Calculated properties

The point defect Sn_Si in tetragonal HfNi4Si2 (P4_2/mnm) (substituted fraction x = 1/8) was studied in GAM, where its density of states within about 0.4 eV of the Fermi level equals 0.751 states/eV per atom.
Within r2SCAN meta-GGA, the point defect Sc_Hf in tetragonal HfTiCu3 (P4/nmm) (substituted fraction x = 1/8) is found to have a density of states within about 0.4 eV of the Fermi level of 0.445 states/eV per atom.